Computed values

| Formula | Space group | System | Functional | Remark | Optical absorption edge taken at α = 1 μm⁻¹ [eV] |
|---|---|---|---|---|---|
| LiCd2Zn2AlS6 | P1, no. 1 | gap: HSE06, wavelength: 589, thickness: 500 | r2SCAN with independent particles and HSE06's gap, where absorption reaches 1 per μm | - | 3.38 |
| AgAl23Sn12Te12 | P1 | gap: own, wavelength: 1550, thickness: 500 | r2SCAN with independent particles and HSEsol's gap, where absorption reaches 1 per μm | by direct transitions alone, 0.17 eV above the indirect gap | 0.81 |
| Ba4SrH4(CN2)3 | P4/mbm, no. 127 | gap: HSE06, wavelength: 589, thickness: 500 | r2SCAN with independent particles and HSE06's gap, where absorption reaches 1 per μm | 0.64 eV above the gap | 3.94 |
| Mg3Hg2Be5F20 | I4_1/a, no. 88 | gap: HSE06, wavelength: 589, thickness: 500 | r2SCAN with independent particles and HSE06's gap, where absorption reaches 1 per μm | by direct transitions alone, 0.47 eV above the indirect gap | 6.45 |